| formula | symmetry | system | method | remark | result |
|---|---|---|---|---|---|
| HZO | Pc | oxygen interstitial complexed with tantalum substituting for hafnium (O_i–Ta_Hf), ordered alloy, lowest-energy configuration for each charge state | DD-r²SCAN | the supercell may bias an open shell's anisotropy; not checked against measurements | min eig(Pij), elastic dipole tensor, q = -2, EF − E_VBM = 0 (positive for expansion) 0.8 eV; intermediate principal double-force moment of the defect (elastic dipole, positive = expansive), charge -2, Fermi level at the top of the valence band 5.1 eV; maximum eigenvalue of the elastic dipole tensor Pij for q = -2 and EF = E_VBM (positive = expansive) 18.3 eV |
| wurtzite gallium nitride | P63mc | nitrogen vacancy complexed with sulfur substituting for nitrogen (VN–SN), lowest formation energy configuration for each q | DFT-r2SCAN | the pair may not be bound; not checked against measurements | min eig(Pij), elastic dipole tensor, q = +2, EF − E_VBM = 0 (positive for expansion) 13.1 eV; intermediate principal double-force moment of the defect (elastic dipole, positive = expansive), charge +2, Fermi level at the top of the valence band 15.6 eV; maximum eigenvalue of the elastic dipole tensor Pij for q = +2 and EF = E_VBM (positive = expansive) 18.5 eV |
| theta-Al2O3 | C2/m | interstitial Hf, in the lowest form on its migration path | DFT-PBEsol | depends on the cell's size; a rival form or path lies close; not checked against measurements | min eig(Pij), elastic dipole tensor, q = +2, EF − E_VBM = 0 (positive for expansion) 23.6 eV; intermediate principal double-force moment of the defect (elastic dipole, positive = expansive), charge +2, Fermi level at the top of the valence band 31.2 eV; maximum eigenvalue of the elastic dipole tensor Pij for q = +2 and EF = E_VBM (positive = expansive) 43.9 eV |
| baddeleyite-type hafnium oxide | - | yttrium substituting for hafnium complexed with tin substituting for hafnium (YHf–SnHf), lowest formation energy configuration for each q | DFT-HSE06 | the supercell may bias an open shell's anisotropy; not checked against measurements | min eig(Pij), elastic dipole tensor, q = +1, EF − E_VBM = 0 (positive for expansion) 5.2 eV; intermediate principal double-force moment of the defect (elastic dipole, positive = expansive), charge +1, Fermi level at the top of the valence band 16.4 eV; maximum eigenvalue of the elastic dipole tensor Pij for q = +1 and EF = E_VBM (positive = expansive) 18.5 eV |
| 4H-silicon carbide | - | fluorine in an interstitial position complexed with titanium substituting for silicon (F_i–Ti_Si), lowest formation energy configuration for each q | DFT-HSE06 | not checked against measurements | min eig(Pij), elastic dipole tensor, q = -1, EF − E_VBM = 0 (positive for expansion) 18.4 eV; intermediate principal double-force moment of the defect (elastic dipole, positive = expansive), charge -1, Fermi level at the top of the valence band 19.5 eV; maximum eigenvalue of the elastic dipole tensor Pij for q = -1 and EF = E_VBM (positive = expansive) 22.5 eV |